Computed values

[PET-MAD-S 1.6 (machine-learned potential)] ZnCuTeF (P4/nmm, no. 129): c11 = 104.0 GPa, c12 = 68.71 GPa, c13 = 35.92 GPa, c33 = 115.4 GPa, c44 = -32.64 GPa
[GGA-PBEsol] ZrAuCuSn (F-43m) (remark: doubtful: the cell is unstable against strain in DFT): c11 = 111.7 GPa, c12 = 133.8 GPa, c44 = 24.49 GPa
[SevenNet-l3i5+D3(BJ) (machine-learned potential)] ordered Na1.5Li0.5O (P-4m2, no. 115): c11 = 79.81 GPa, c12 = 55.64 GPa, c13 = 22.25 GPa, c33 = 112.7 GPa, c44 = -172.7 GPa
[rigid-ion Morse (force field)] SrMgO2 (P4/nmm, no. 129) (remark: doubtful: the cell is unstable against strain in DFT): c11 = -114.0 GPa, c12 = 371.3 GPa, c13 = 34.71 GPa, c33 = 166.9 GPa, c44 = 27.29 GPa
[GGA-PBEsol] Rb3CO3F (P63/m, no. 176): c11 = 53.56 GPa, c12 = 16.84 GPa, c13 = 12.07 GPa, c33 = 27.69 GPa, c44 = -0.58 GPa, Γ-point frequency of the computational cell's topmost phonon branch = 1387 cm⁻¹
[GGA-PBEsol] CuFe2IO6 (R3, no. 146) (remark: doubtful: the cell is unstable against strain in DFT): c11 = 145.6 GPa, c12 = 145.4 GPa, c13 = 57.51 GPa, c33 = 115.6 GPa, c44 = -3.88 GPa
[PET-OMat-S (machine-learned potential)] Pb4Ge2SeTe5 (P3m1, no. 156): c11 = 46.40 GPa, c12 = 33.21 GPa, c13 = 20.34 GPa, c33 = 30.19 GPa, c44 = -41.42 GPa
[MACE-MPA-0 (machine-learned potential)] SrAgSn3 (I4mm): c11 = 43.25 GPa, c12 = 43.76 GPa, c13 = 39.96 GPa, c33 = 52.97 GPa, c44 = 7.88 GPa
[PET-OMAD-S (machine-learned potential)] Zr3C2 (R3m, no. 160): c11 = 270.7 GPa, c12 = 77.21 GPa, c13 = 61.99 GPa, c33 = 210.7 GPa, c44 = -7.59 GPa
[EAM (force field)] Zr2PdAl2 (P4/mbm, no. 127) (remark: doubtful: the cell is unstable against strain in DFT): c11 = -112.5 GPa, c12 = 321.5 GPa, c13 = 100.7 GPa, c33 = 116.0 GPa, c44 = 29.92 GPa
[MACE-MPA-0 (machine-learned potential)] TaNb2Bi3 (I41md): c11 = 143.9 GPa, c12 = 149.1 GPa, c13 = 97.12 GPa, c33 = 127.5 GPa, c44 = 44.34 GPa
[EAM (force field)] Cu3Ti (Fm-3m, no. 225): c11 = 102.3 GPa, c12 = 107.0 GPa, c44 = 77.89 GPa
[SevenNet-l3i5 (machine-learned potential)] BaMgO2 (P4/nmm, no. 129) (remark: doubtful: the cell is unstable against strain in DFT): c11 = 95.54 GPa, c12 = 157.3 GPa, c13 = 42.93 GPa, c33 = 157.6 GPa, c44 = 37.59 GPa
[PET-MAD-S 1.6 (machine-learned potential)] Lu2CN2O2 (P63/mmc, no. 194): c11 = 186.0 GPa, c12 = 88.15 GPa, c13 = 81.64 GPa, c33 = 234.5 GPa, c44 = -4.38 GPa
[HSE06] PdInAgCu (P4mm) (remark: doubtful: the cell is unstable against strain in DFT): c11 = 96.23 GPa, c12 = 109.6 GPa, c13 = 90.49 GPa, c33 = 130.6 GPa, c44 = 38.63 GPa
[PET-OMat-S (machine-learned potential)] Cu2CdO4 (I41/amd): c11 = 157.9 GPa, c12 = 29.05 GPa, c13 = 25.48 GPa, c33 = 40.66 GPa, c44 = 15.88 GPa
[SevenNet-0 (machine-learned potential)] AgAuSn (I4mm, no. 107): c11 = 70.62 GPa, c12 = 67.28 GPa, c13 = 68.83 GPa, c33 = 126.5 GPa, c44 = -0.59 GPa
[GGA-PBEsol] Na2TlPS4 (I-42m, no. 121): c11 = 52.06 GPa, c12 = 18.89 GPa, c13 = 16.91 GPa, c33 = 34.07 GPa, c44 = 4.88 GPa
[GGA-PBEsol] SbTaO4 (I41/a, no. 88) (remark: doubtful: the cell is unstable against strain in DFT): c11 = 139.0 GPa, c12 = 215.4 GPa, c13 = 59.24 GPa, c33 = 167.8 GPa, c44 = -62.55 GPa
[GGA-PBEsol] ZrNbAs (P4/nmm, no. 129) (remark: doubtful: the cell is unstable against strain in DFT): c11 = 177.8 GPa, c12 = 218.4 GPa, c13 = 96.71 GPa, c33 = 317.2 GPa, c44 = 71.90 GPa
[PET-OMat-S (machine-learned potential)] VAuGa2 (P4/mmm, no. 123): c11 = 202.1 GPa, c12 = 56.14 GPa, c13 = 90.67 GPa, c33 = 147.9 GPa, c44 = -23.17 GPa
[SevenNet-l3i5+D3(BJ) (machine-learned potential)] BaAs2B2O7 (R32, no. 155): c11 = 168.6 GPa, c12 = 82.68 GPa, c13 = 58.37 GPa, c33 = 93.07 GPa, c44 = 6.26 GPa
[GGA-PBEsol] CaSiAs2 (I-42d, no. 122) (remark: doubtful: the cell is unstable against strain in DFT): c11 = 123.8 GPa, c12 = 49.57 GPa, c13 = 35.25 GPa, c33 = 41.21 GPa, c44 = 15.92 GPa
[GGA-PBEsol] RbBaCO3F (P-6m2, no. 187) (remark: doubtful: the cell is unstable against strain in DFT): c11 = 51.22 GPa, c12 = 58.68 GPa, c13 = 16.61 GPa, c33 = 85.40 GPa, c44 = 10.53 GPa, isotropic shear modulus μ (Hill approximation) = 10.17 GPa
[MACE-MPA-0 (machine-learned potential)] AlZrCN (R3m, no. 160): c11 = 379.3 GPa, c12 = 193.1 GPa, c13 = 85.07 GPa, c33 = 421.3 GPa, c44 = 8.37 GPa
[HSE06] PdAu2InSb (P3m1) (remark: doubtful: the cell is unstable against strain in DFT): c11 = 113.3 GPa, c12 = 115.8 GPa, c13 = 87.68 GPa, c33 = 90.96 GPa, c44 = 18.34 GPa
[GGA-PBEsol] LaRu2Al2 (I4/mmm, no. 139) (remark: doubtful: the cell is unstable against strain in DFT): c11 = 130.2 GPa, c12 = 151.0 GPa, c13 = 64.04 GPa, c33 = 167.7 GPa, c44 = 9.97 GPa
[PET-OMat-S (machine-learned potential)] Ca2AgIn (P4/mmm, no. 123): c11 = 69.63 GPa, c12 = 11.20 GPa, c13 = 23.45 GPa, c33 = 58.62 GPa, c44 = 25.61 GPa
[GGA-PBEsol] Ca2SrBr6 (P-62m, no. 189) (remark: doubtful: the cell is unstable against strain in DFT): c11 = 21.41 GPa, c12 = 70.24 GPa, c13 = 27.20 GPa, c33 = 46.07 GPa, c44 = 19.46 GPa
[PET-OMat-S (machine-learned potential)] MoNbAl2 (P4/mmm) (remark: doubtful: the cell is unstable against strain in DFT): c11 = 158.8 GPa, c12 = 219.0 GPa, c13 = 110.8 GPa, c33 = 237.4 GPa, c44 = 87.22 GPa
[PET-MAD-S 1.6 (machine-learned potential)] KBrF2 (R-3m, no. 166): c11 = 31.81 GPa, c12 = 13.53 GPa, c13 = 16.29 GPa, c33 = 30.37 GPa, c44 = -3.26 GPa
[SevenNet-l3i5 (machine-learned potential)] Rb2SrO2 (P-3m1, no. 164): c11 = 53.31 GPa, c12 = 17.70 GPa, c13 = 0.01 GPa, c33 = -0.01 GPa, c44 = -0.01 GPa